Simulation summary

With DFT (r2SCAN), we obtain for tetragonal WNb₃Ta₄ [P4/mmm, no. 123] (remark: metallic, and in good metals electrons carry most of the heat) an electronic thermal conductivity by Wiedemann Franz at 300 K of 43 W/(m K), a bulk over shear modulus of 3.85, a longitudinal sound speed of 4.43 km/s, a transverse sound speed of 1.94 km/s, a mean sound speed of 2.19 km/s, a Debye temperature of 251 K and a minimum lattice thermal conductivity of 0.68 W/(m K).

Calculations on monoclinic Sn₄Ni₃ [C2/m, no. 12] with DFT (r2SCAN) (remark: metallic, and in good metals electrons carry most of the heat) yield an electronic thermal conductivity by Wiedemann Franz at 300 K of 56 W/(m K), a bulk over shear modulus of 2.03, a longitudinal sound speed of 4.63 km/s, a transverse sound speed of 2.52 km/s, a mean sound speed of 2.81 km/s, a Debye temperature of 321 K and a minimum lattice thermal conductivity of 0.79 W/(m K).